First-principles data

When the NaSrCaSi4O10F(110) surface (space group P-1, no. 2) is calculated with DFT-r2SCAN, the surface energy σ is 0.9 J/m2.

When the wurtzite zinc(II) oxide(10-10) surface is calculated with DFT-r2SCAN, the ΔE_H2O* (r2SCAN) is -1.12 eV.

We ran DFT-r2SCAN on the PdAuO2(10-1) surface (space group C2/m, no. 12) and found that its surface energy σ is 0.5 J/m2.

We ran DFT-HSE06 on sodalite-type Cd4Al6O12Te and found that its calculated E_g (direct) is 3.94 eV.

When the HoNi2Al5(103) surface (space group Immm, no. 71) is calculated with DFT-r2SCAN, the F adsorption energy (r2SCAN) is -2.016 eV.

When the Y5Ge3(11-22) surface (space group P63/mcm, no. 193) is calculated with DFT-r2SCAN, the surface energy σ is 1.2 J/m2.

When Ba4SnRu3O12 (space group R-3m, no. 166) is calculated with DFT-HSE06, the calculated VBM–CBM gap is 1.5 eV.

When a magnesium interstitial in In8As7P (space group F-43m, no. 216) is calculated with r2SCAN+rVV10, the Mg binding energy (one added atom) is -1.53 eV, the voltage for inserting one magnesium atom is -0.77 V, the change in cell volume induced by one extra magnesium atom is 32.5 Å³ and the change in total cell magnetisation on addition of one magnesium atom is 0.00 μB.